DFT results

* monoclinic Ag<sub>2</sub>CdSiSe<sub>2</sub>S<sub>2</sub> (001) [C2], outermost layer half a layer of Cd, subsurface Se, from the bulk band edges: r2SCAN meta-GGA ionization potential (IP) 5.56 eV
* SrHfSi3O9 [P-6c2], Hf on Si's site: r²SCAN with HSE06 band edges number of unpaired spins in charge state +1 1, number of unpaired spins in charge state 0 0.00, number of unpaired spins in charge state -1 1, number of unpaired spins in charge state -2 0.00